We ran SevenNet-0 (machine-learned potential) on ordered NaZnAs0.5Sb0.5 in P4mm and found that its Voigt–Reuss–Hill shear modulus is 10.94 GPa, its E_VRH is 29.18 GPa, its single-crystal elastic constant C11 is 48.55 GPa, its single-crystal elastic constant C12 is 17.74 GPa, its single-crystal elastic constant C13 is 21.88 GPa and its single-crystal elastic constant C33 is 43.20 GPa.